{"compound": "Ga₅P₄Sb", "space_group": "Cm", "method": "DFT (PBEsol)", "remark": "doubtful", "hole eff. mass (directional harmonic avg.) [m_e]": 0.174}
{"compound": "BaLi₄P₄Sr₃", "space_group": "C2/m", "method": "DFT (LDA)", "hole eff. mass (directional harmonic avg.) [m_e]": 0.238, "G_Hill [GPa]": 38.47, "Young's modulus (Voigt–Reuss–Hill average) [GPa]": 91.99, "highest zone-center phonon frequency of the computed cell [cm^-1]": 430.0, "energy of mixing ΔE_mix (reference states: LiBaP and LiSrP, both in space group P63/mmc) [meV per atom]": 6.050, "Poisson's ratio νH in the Hill approximation": 0.196}
{"compound": "C₈Si₇Sn", "space_group": "F4̄3m", "method": "DFT (PBEsol)", "hole eff. mass (directional harmonic avg.) [m_e]": 0.658, "G_Hill [GPa]": 163.1, "Young's modulus (Voigt–Reuss–Hill average) [GPa]": 387.6, "elastic modulus C11 [GPa]": 356.2, "elastic modulus C12 [GPa]": 132.2}
{"compound": "C₂GeN₂S₂", "space_group": "P1̄", "method": "r²SCAN+rVV10", "remark": "doubtful", "hole eff. mass (directional harmonic avg.) [m_e]": 1.110}
{"compound": "CsRbS₄SnTh", "space_group": "P2/m", "method": "DFT (r2SCAN)", "hole eff. mass (directional harmonic avg.) [m_e]": 0.593}
{"compound": "InAl4N5", "space_group": "R3m", "method": "DFT (r2SCAN)", "hole eff. mass (directional harmonic avg.) [m_e]": 0.752}
{"compound": "MgSe₂Zn", "space_group": "Cm", "method": "DFT (PBEsol)", "hole eff. mass (directional harmonic avg.) [m_e]": 0.349, "G_Hill [GPa]": 20.11, "Young's modulus (Voigt–Reuss–Hill average) [GPa]": 53.82, "highest zone-center phonon frequency of the computed cell [cm^-1]": 298.6, "Poisson's ratio νH in the Hill approximation": 0.338, "longitudinal wave velocity of the polycrystalline aggregate [km s⁻¹]": 4.399}
{"compound": "Al₈CaCdO₁₄", "space_group": "C2", "method": "mBEEF", "remark": "doubtful", "hole eff. mass (directional harmonic avg.) [m_e]": 1.704}
{"compound": "Ba₂Ga₂O₅", "space_group": "Imma", "method": "DFT (r2SCAN)", "remark": "doubtful", "hole eff. mass (directional harmonic avg.) [m_e]": 1.876}
{"compound": "Ca2MgSe3", "space_group": "Immm", "method": "DFT (r2SCAN)", "hole eff. mass (directional harmonic avg.) [m_e]": 0.465}
{"compound": "InAlBSb3", "space_group": "Pmn21", "method": "TASK", "hole eff. mass (directional harmonic avg.) [m_e]": 0.096}
{"compound": "AsO₅Ta", "space_group": "P4/n", "method": "r²SCAN+D3(BJ)-ATM", "remark": "doubtful", "hole eff. mass (directional harmonic avg.) [m_e]": 3.028}
{"compound": "CGaOSc", "space_group": "P6₃mc", "method": "DFT (PBEsol)", "hole eff. mass (directional harmonic avg.) [m_e]": 0.515, "G_Hill [GPa]": 108.8, "Young's modulus (Voigt–Reuss–Hill average) [GPa]": 270.9, "elastic modulus C11 [GPa]": 347.9, "elastic modulus C12 [GPa]": 87.77}
{"compound": "Br₅Na₂Ni", "space_group": "I4mm", "method": "DFT (r2SCAN)", "remark": "doubtful: it relaxed to a cell whose proportions differ from the given one's by over 8%", "hole eff. mass (directional harmonic avg.) [m_e]": 1.059, "highest spin moment of any atom [μB]": 0.937}
{"compound": "RbMgAuS2", "space_group": "Cmme", "method": "DFT (r2SCAN)", "remark": "doubtful", "hole eff. mass (directional harmonic avg.) [m_e]": 0.494}
{"compound": "MgGeP2O8", "space_group": "C2/m", "method": "r²SCAN+rVV10", "remark": "doubtful", "hole eff. mass (directional harmonic avg.) [m_e]": 1.816}